Calculated properties

PbCdSn2Se4 (P2/m), biaxial ε_∥ = +0.8%, (001) plane by LDA -> strain energy per atom 0.813 meV atom⁻¹, mean in-plane stress (negative in compression) 0.640 GPa
argutite (GeO2), under uniaxial strain of +2% in the [110] direction, other dimensions fixed by PBEsol -> strain energy per atom 4.844 meV atom⁻¹, axial stress under uniaxial loading (tensile positive) 8.608 GPa
Ga2Se2Te (I41md), (100) plane strained biaxially by +4.5%, remaining dimensions unchanged by PET-OMat-S (machine-learned potential) -> strain energy per atom 17.00 meV atom⁻¹, mean in-plane stress (negative in compression) 1.878 GPa
In4AlSb5 (I-4m2), +0.75% shear strain between [110] and [001] by PBEsol -> strain energy per atom 0.156 meV atom⁻¹, shearing stress 0.201 GPa
Ag2Rh5 (I4/mmm), +2% uniaxial strain along [001] by PET-OMat-S (machine-learned potential) -> strain energy per atom 2.956 meV atom⁻¹, axial stress under uniaxial loading (tensile positive) 3.129 GPa
BaPdO3 (P63mc), uniaxial strain ε = -1.2% along [11-20] by BLYP -> strain energy per atom 0.692 meV atom⁻¹, axial stress under uniaxial loading (tensile positive) -1.117 GPa
ScRhAu2 (P4/mmm), uniaxial strain ε = -1.5% along [110] by PET-MAD-S 1.6 (machine-learned potential) -> strain energy per atom 1.132 meV atom⁻¹, axial stress under uniaxial loading (tensile positive) -1.626 GPa
wurtzite BeO (P63mc), +4.5% shear strain between [1-100] and [11-20] by PBEsol+D3(BJ) -> strain energy per atom 6.759 meV atom⁻¹, shearing stress 7.128 GPa
α-AgAlO2, shear strain of +3% between the [0001] and [11-20] directions by PBEsol+D3 -> strain energy per atom 0.098 meV atom⁻¹, shearing stress 0.102 GPa
Sn2O3 (C2/m), +1% biaxial strain in the (001) plane by LDA -> strain energy per atom 1.275 meV atom⁻¹, mean in-plane stress (negative in compression) 1.380 GPa
rutile SnO2 (P42/mnm), +1.2% uniaxial strain along [100] by rigid-ion Morse (force field) -> strain energy per atom 0.970 meV atom⁻¹, axial stress under uniaxial loading (tensile positive) 2.182 GPa
Föppl-structure LiO, biaxial ε_∥ = -0.8%, (0001) plane by r2SCAN -> strain energy per atom 1.301 meV atom⁻¹, mean in-plane stress (negative in compression) -2.080 GPa
ordered HgSe0.5Te0.5 (R3m), biaxial ε_∥ = +4.5%, (11-20) plane by HISS -> strain energy per atom 33.01 meV atom⁻¹, mean in-plane stress (negative in compression) 3.560 GPa
CdHgSTe (Cm), +2.4% shear strain between [010] and [001] by Stillinger-Weber (force field) -> strain energy per atom 1.233 meV atom⁻¹, shearing stress 0.565 GPa
Zn4As2IBr (I-4), (100) plane strained biaxially by +1.6%, remaining dimensions unchanged by r2SCAN -> strain energy per atom 3.686 meV atom⁻¹, mean in-plane stress (negative in compression) 1.357 GPa
Mg2Zn3SSe4 (R3m), biaxial ε_∥ = -1.6%, (10-10) plane by r2SCAN+D3(BJ) -> strain energy per atom 3.921 meV atom⁻¹, mean in-plane stress (negative in compression) -1.719 GPa
2H-ScCuO2, under uniaxial strain of -3% in the [1-100] direction, other dimensions fixed by r2SCAN+D3(BJ)-ATM -> strain energy per atom 8.387 meV atom⁻¹, axial stress under uniaxial loading (tensile positive) -7.233 GPa
MgNb2Ni3 (P4/mmm), +1.6% biaxial strain in the (001) plane by PET-OMAD-S (machine-learned potential) -> strain energy per atom 3.173 meV atom⁻¹, mean in-plane stress (negative in compression) 2.280 GPa
BP (P-6m2), uniaxial strain ε = -3% along [1-100] by r2SCAN+rVV10 -> strain energy per atom 18.32 meV atom⁻¹, axial stress under uniaxial loading (tensile positive) -11.99 GPa
Li10N3Br (P-6m2), +1% biaxial strain in the (0001) plane by PBEsol -> strain energy per atom 0.640 meV atom⁻¹, mean in-plane stress (negative in compression) 1.167 GPa
AuBiS2 (R-3m), biaxial ε_∥ = -0.75%, (0001) plane by PET-OMat-S (machine-learned potential) -> strain energy per atom 0.436 meV atom⁻¹, mean in-plane stress (negative in compression) -0.317 GPa
CdHg2Zn2Se5 (I-4m2), +2% biaxial strain in the (001) plane by PET-OMat-S (machine-learned potential) -> strain energy per atom 3.314 meV atom⁻¹, mean in-plane stress (negative in compression) 0.934 GPa
8H-SiC (P63mc), uniaxial strain ε = -1.5% along [1-100] by LDA -> strain energy per atom 3.766 meV atom⁻¹, axial stress under uniaxial loading (tensile positive) -7.259 GPa
Ba2GeSe4 (Ama2), (001) plane strained biaxially by -2.4%, remaining dimensions unchanged by PET-OMAD-S (machine-learned potential) -> strain energy per atom 6.503 meV atom⁻¹, mean in-plane stress (negative in compression) -1.466 GPa
wurtzite ZnSe (P63mc), +1% uniaxial strain along [1-100] by PET-MAD-S 1.6 (machine-learned potential) -> strain energy per atom 0.549 meV atom⁻¹, axial stress under uniaxial loading (tensile positive) 0.779 GPa
ZnCdSn3O8 (Cm), uniaxial strain ε = +1.5% along [010] by PBEsol -> strain energy per atom 2.030 meV atom⁻¹, axial stress under uniaxial loading (tensile positive) 3.317 GPa
ZrSHCl (R3m), uniaxial strain ε = +2.4% along [1-100] by rVV10 -> strain energy per atom 4.363 meV atom⁻¹, axial stress under uniaxial loading (tensile positive) 3.304 GPa
K3RbGe2As4 (Cm), +2% uniaxial strain along [100] by PBEsol -> strain energy per atom 1.127 meV atom⁻¹, axial stress under uniaxial loading (tensile positive) 0.578 GPa
α-SrSiO3 (C2/c), biaxial ε_∥ = +1.2%, (001) plane by MACE-MPA-0 (machine-learned potential) -> strain energy per atom 1.448 meV atom⁻¹, mean in-plane stress (negative in compression) 1.231 GPa
ramsdellite-type TiO2, biaxial ε_∥ = +1.2%, (100) plane by PBEsol -> strain energy per atom 2.305 meV atom⁻¹, mean in-plane stress (negative in compression) 2.676 GPa
PbCd3S4 (Cm), (100) plane strained biaxially by +3%, remaining dimensions unchanged by MACE-MPA-0 (machine-learned potential) -> strain energy per atom 11.93 meV atom⁻¹, mean in-plane stress (negative in compression) 2.190 GPa
beta-cristobalite SiO2 (I-42d), +2% uniaxial strain along [110], other dimensions held by BKS (force field) (remark: doubtful) -> strain energy per atom 4.355 meV atom⁻¹, axial stress under uniaxial loading (tensile positive) 4.119 GPa